Calculations on the Mg_Ag defect in sodium silver titanium telluride (NaAg3TiTe4) (P-43m) (1 in 12) with PBEsol yield a total magnetic moment per cell of 1 μB and a highest spin magnetic moment among all atomic sites of 0.435 μB.

With BEEF-vdW, we obtain for the Co_Mn defect in L10 manganese aluminum (1 in 16) (remark: doubtful) a total magnetic moment per cell of 36.08 μB.

Calculations on the W_Ru defect in B20 ruthenium monosilicide (1 in 16) with LAK (remark: doubtful) yield a total magnetic moment per cell of 1.985 μB and a highest spin magnetic moment among all atomic sites of 0.807 μB.

Calculations on the Bi_Ge defect in alpha-quartz germanium dioxide (P3121) (1 in 9) with SCAN+rVV10 yield a total magnetic moment per cell of 1 μB and a highest spin magnetic moment among all atomic sites of 0.237 μB.

With r2SCAN, we obtain for P substituting for Mg in MgAl2O4 (Cmcm) (16.7% P) a total magnetic moment per cell of 1 μB and a highest spin magnetic moment among all atomic sites of 0.268 μB.

Calculations on vanadium on the Hf site in HfS3 (hafnium trisulfide) (P21/m) (1 in 8) with vdW-DF-cx yield a total magnetic moment per cell of 1 μB and a highest spin magnetic moment among all atomic sites of 1.000 μB.

Calculations on the Cd_Ga defect in rhombohedral perovskite lanthanum gallate (1 in 6) with r2SCAN yield a total magnetic moment per cell of 1 μB and a highest spin magnetic moment among all atomic sites of 0.129 μB.

Calculations on Re substituting for Sc in 2H-ScCuO2 (P63/mmc) (12.5% Re) with LDA+U yield a total magnetic moment per cell of 2 μB and a highest spin magnetic moment among all atomic sites of 1.432 μB.

With optB86b-vdW, we obtain for the Fe_Mn defect (8-fold site) in intermetallic Ti2WMn3 (P4/mmm) (16.7% Fe) a total magnetic moment per cell of 0.000 μB and a highest spin magnetic moment among all atomic sites of 0.000 μB.

Calculations on F substituting for O (2-fold site) in alpha-NaVO3 (C2/c) (1 in 24) with r2SCAN yield a total magnetic moment per cell of 1 μB and a highest spin magnetic moment among all atomic sites of 0.692 μB.

With r2SCAN, we obtain for Cu substituting for Zn in ZnO2 (Pa-3) (1 in 16) a total magnetic moment per cell of 1 μB and a highest spin magnetic moment among all atomic sites of 0.598 μB.

With AM05, we obtain for the Sb_Mg defect in Zn3MgSSe3 (Cm) (1 in 4) (remark: doubtful) a total magnetic moment per cell of 0.110 μB and a highest spin magnetic moment among all atomic sites of 0.064 μB.

With r2SCAN+rVV10, we obtain for vanadium on the In site in InGaZnO4 (IGZO) (R3m) (1 in 4) a total magnetic moment per cell of 2 μB and a highest spin magnetic moment among all atomic sites of 1.681 μB.

With PBEsol, we obtain for the Si_O defect (next to 1 Ni) in barium nickel oxide (Ba3NiO4) (R-3c) (6.25% Si) a total magnetic moment per cell of 7.999 μB and a highest spin magnetic moment among all atomic sites of 1.253 μB.

Calculations on the Ti_Te defect in TeO3 (tellurium trioxide) (R-3c) (1 in 8) with PBEsol yield a total magnetic moment per cell of 2 μB and a highest spin magnetic moment among all atomic sites of 0.178 μB.

With r2SCAN+D3(BJ), we obtain for the I_S defect (site 2 of 3) in As2S5 (arsenic pentasulfide) (C2/c) (1 in 20) a total magnetic moment per cell of 1 μB and a highest spin magnetic moment among all atomic sites of 0.168 μB.

Calculations on the neutral Ir_Li defect (site 2 of 2) in lithium iridium oxide (Li3IrO4) (P-1) (32-atom cell) with r2SCAN (remark: doubtful) yield a total magnetic moment per cell of 0.123 μB and a highest spin magnetic moment among all atomic sites of 0.845 μB.

With HSE06, we obtain for the neutral V_U defect in USbTe (P4/nmm) (24-atom cell) (remark: doubtful) a total magnetic moment per cell of 15.43 μB.

Calculations on Cd substituting for Cu in CuAlSe2 (P42/m) (1 in 8) with PBEsol yield a total magnetic moment per cell of 0.926 μB and a highest spin magnetic moment among all atomic sites of 0.205 μB.

Calculations on the P_O defect (site 2 of 2) in TlC4O2F2 (P-1) (12.5% P) with LDA (remark: doubtful: the moment doesn't fit the electron count, so bands are partly filled on this k-mesh) yield a total magnetic moment per cell of 0.611 μB and a highest spin magnetic moment among all atomic sites of 0.090 μB.

Calculations on the Pd_V defect in magnesium vanadium oxide (MgV2O4) (I41/amd) (1 in 8) with HSE06 yield a total magnetic moment per cell of 1 μB and a highest spin magnetic moment among all atomic sites of 1.652 μB.

Calculations on the neutral V_K defect in NbSmNaKO5 (P4/nmm) (36-atom cell) with r2SCAN yield a total magnetic moment per cell of 19 μB and a highest spin magnetic moment among all atomic sites of 4.776 μB.

Calculations on the Cd_Sn defect in 4H-tin disulfide (P63mc) (1 in 18) with r2SCAN+rVV10 yield a total magnetic moment per cell of 2 μB and a highest spin magnetic moment among all atomic sites of 0.236 μB.

Calculations on the Bi_Se defect (site 3 of 5) in Sn2Hf2S3Se5 (P3m1) (1 in 15) with DD-PBE0 (remark: doubtful) yield a total magnetic moment per cell of 0.000 μB and a highest spin magnetic moment among all atomic sites of 0.000 μB.

With r2SCAN, we obtain for the O_N defect (next to 1 C) in MnC4N6 (manganese dicyanamide) (P42/mnm) (1 in 24) (remark: not the ground state; doubtful: the cell isn't fully relaxed) a total magnetic moment per cell of 21 μB and a highest spin magnetic moment among all atomic sites of 4.365 μB.

With vdW-DF2, we obtain for the Cu_Ca defect in CaF2 (calcium fluoride) (Fm-3m) (1 in 16) a total magnetic moment per cell of 0.999 μB and a highest spin magnetic moment among all atomic sites of 0.732 μB.

Calculations on a neutral Cu interstitial in BeZnSe2 (Cm) (32-atom cell) with r2SCAN yield a total magnetic moment per cell of 1 μB and a highest spin magnetic moment among all atomic sites of 0.141 μB.

With r2SCAN+rVV10, we obtain for the Ag_Mg defect in trirutile-type magnesium tantalate (1 in 4) (remark: doubtful) a total magnetic moment per cell of 0.333 μB and a highest spin magnetic moment among all atomic sites of 0.175 μB.

With r2SCAN, we obtain for the neutral Vac_W defect in vanadium tungsten oxide (VW4O12) (I4/mmm) (34-atom cell) (remark: doubtful) a total magnetic moment per cell of 0.678 μB and a highest spin magnetic moment among all atomic sites of 0.180 μB.

Calculations on a neutral Cu-on-Pb antisite in CuPbAsO4 (P-1) (28-atom cell) with r2SCAN yield a total magnetic moment per cell of 1 μB and a highest spin magnetic moment among all atomic sites of 0.502 μB.

Calculations on the Bi_Mn defect in MnCl2Br2 (P-1) (1 in 6) with HSE06 yield a total magnetic moment per cell of 14 μB and a highest spin magnetic moment among all atomic sites of 3.489 μB.

With r2SCAN+D3(BJ)-ATM, we obtain for Ga substituting for Zn in Sr3Cu2Zn2Sb4 (P-3m1) (1 in 6) (remark: doubtful) a total magnetic moment per cell of 0.333 μB and a highest spin magnetic moment among all atomic sites of 0.045 μB.